First-principles data

We ran HISS+SOC on a 2D slab of NaSnBr₃ and found that its electron affinity is 3.79 eV.
When Au₂Cu₃InSn₆ (space group P3̄m1) is calculated with r2SCAN+SOC (remark: doubtful: it includes the strain energy of another functional's geometry), the formation energy is -0.02 eV/atom.
When Ba₂HfZrF₁₂ (space group C222) is calculated with DFT-LDA (remark: doubtful: it includes the strain energy of another functional's geometry), the energy of mixing from BaZrF6 and BaHfF6 in the Cmme structure is -0.008 meV/atom.
When Nb₂PdSi₂(100) surface (space group P4/mbm) (12.8 Å thick) is calculated with r2SCAN+SOC, the work function is 3.76 eV.
When Mg₂Cd₃Se₂Te₃(100) surface (space group I4̄m2) (6.7 Å thick) is calculated with DFT (PBEsol), the calculated smallest direct gap is 1.636 eV.
We ran r2SCAN meta-GGA on Ti₅Ta(101̄0) surface (space group P6̄2m) (13.0 Å thick) (remark: doubtful: it includes the strain energy of another functional's geometry) and found that its surface energy is 1.93 J/m2.
When Ni₅SnAs₂(001) surface (space group Immm) (16.7 Å thick) is calculated with MS-PBEl, the density of states within about 0.2 eV of the Fermi level is 0.619 states/eV per atom.
When WRu₂Zn(110) surface (space group Fm3̄m) (4.3 Å thick) is calculated with r2SCAN meta-GGA, the density of states within about 0.2 eV of the Fermi level is 0.830 states/eV per atom.